Calculated properties

formula	symmetry	case	functional	remark	result
GaN	-	(Beᵢ–Li_Ga) defect complex, charge +1, spin 1/2, about Cs symmetry, nucleus: Ga with 4 N at 1.89 to 2.03 Å and 1 Li at 2.28 Å, 2.03 Å from the atom with the most spin	DFT-HSE06	-	⁶⁹Ga quadrupole coupling constant 37.0 MHz; EFG asymmetry parameter η 0.78; Voronoi spin population of the atom 0.000 electrons; integrated s spin density inside the atomic PAW sphere -0.005 electrons; site-projected net spin of p character (PAW sphere) -0.004 electrons; integrated d spin density inside the atomic PAW sphere 0.009 electrons
ordered In₀.₂₅Al₀.₇₅As	P4̄3m	Ca_In defect, ordered alloy, elemental reference states for all atomic chemical potentials	DFT-HSE06	not checked against measurements	E_form (E_F at midgap) -0.08 eV; stable charge state q at midgap E_F -1 e; formation energy E_f of the defect with charge -1 for a Fermi level at the top of the valence band 1.00 eV
third transition state in the aqueous cleavage of the Si-Si bond of SiH(OH)-SiH2 in the ring SiH(OH)(SiH2)5 (a cluster model of amorphous silicon) by HF	-	3 further explicit waters, etchant at 1 mol/L, associative path; at this point: 2 H transfers	ωB97M-V/SMD//B3LYP-D4	-	net atomic charge of the silicon centre from intrinsic atomic orbitals 1.28 e; q_IAO(leaving Si) -0.14 e
the gas-phase protolysis SiHI(CH3)2 + HI → SiHI2CH3 + CH4	-	-	ωB97X-D3(BJ)	-	reacting Si-C bond length in reactant 1 1.86 Å; MBO of the reacting Si–C bond in reactant 1 1.14; atomic charge of Si in the first reactant from Hirshfeld population analysis 0.33 e; bond distance d(H–I) (reactant 2, reacting bond) 1.61 Å; MBO of the reacting H–I bond in reactant 2 0.99
SiH(SiH₃)F-H + CH3COOOH reaction (Si-H oxidation in water, cluster model of Si)	-	3 additional explicit water molecules, 1 M etchant, stepwise oxidation	r2SCAN-D4/SMD//B3LYP-D4	this method missed its lab check	overall free-energy barrier ΔG‡ (25 °C, largest climb from the reactants or any earlier minimum) 39.1 kJ/mol; decadic logarithm of the Eyring–Polanyi rate per bond in s⁻¹ at 25 °C with etchant at 1 mol dm⁻³ 5.9
wurtzite AlN	P63mc	Mg on Al's site next to O on N's site, charge +1, spin 1/2, about Cs symmetry, nucleus: Mg with 3 N at 1.98 to 2.21 Å and 1 O at 2.02 Å, part of the defect, 2.21 Å from the atom with the most spin	DFT-HSE06	-	Voronoi spin population of the atom 0.025 electrons; integrated s spin density inside the atomic PAW sphere -0.004 electrons; site-projected net spin of p character (PAW sphere) 0.008 electrons; integrated d spin density inside the atomic PAW sphere 0.005 electrons
Ni2Al3	P-3m1	Ti migration by the vacancy mechanism, on Al's site, paired with a vacancy of Al	PBEsol on r2SCAN geometries	not checked against measurements; an upper bound; activation energies built on it missed their lab check	migration energy in the (001) plane 0.72 eV; E_m (3D), upper bound 1.06 eV; highest saddle-point energy for solute jumps, relative to the most stable solute–vacancy pair 0.61 eV
gas-phase proton-transfer reaction RuO(NH₂)F₃ + NH₃ → RuO(NH₂)₂F₂ + HF	-	-	ωB97X-D3(BJ)	-	entropy change from separated reactants to the transition state on the singlet potential energy surface at 298 K and 1 bar -166.7 J/(mol K); change in zero-point energy on going from the free reactants to the singlet transition state 0.7 kJ/mol
adsorbed Pt(PF₃)₃ on Pt(111)	-	-	RPBE//rev-vdW-DF2	the same calculation in rev-vdW-DF2 missed its lab check; some starts fell apart, so it may be short-lived	energy of formation from Pt(s), HF(g), PH₃(g) and H₂(g) -4.48 eV
amorphous oxide of In and Zn in the atomic ratio 5:1	-	O atom (neighbours Zn at 2.04 Å (which has 4 O), In at 2.07 Å (5 O), In at 2.16 Å (6 O), In at 2.52 Å (6 O); 2.38 Å from the defect) at an O vacancy (charge +2; the missing O was bonded to 4 In; nearest metals In at 2.4 Å, In at 2.4 Å, In at 2.5 Å, In at 2.6 Å and Zn at 3.7 Å)	HSE06 on r2SCAN geometries	such values missed their lab check; a learned potential made the glass; the sign means little, as η is near 1	C_Q(¹⁷O) -2.98 MHz; EFG asymmetry parameter η 0.87
hydroxylated (101) face of α-cristobalite SiO₂ with 4.9 OH nm⁻² present as single silanols	-	band of the rock of CH3 bonded to Si (mixed with the antisymmetric Si-C stretch of CH3 bonded to Si; the 2nd highest in wavenumber of 3 such; 2 modes per cell) at the reacting site before the step O-SiMe3* + AlMe3 → O-AlMe2* + SiMe4 (earlier: SiMe3(NMe2) binds at O-H and loses NMe2 as HNMe2), in-plane cell area of 1.6 nm²	DFT-PBEsol	not checked against measurements	infrared intensity I_⊥ (per cell, field perpendicular to the surface plane) 0.2 km/mol
H diffusion along the Σ17 (410)[001] symmetric tilt grain boundary in fcc Cu	-	-	DFT-PBEsol	the same calculation in r2SCAN missed its lab check	activation energy for migration of interstitial H along [001] 0.20 eV; activation energy for migration of interstitial H along [14̄0] 0.57 eV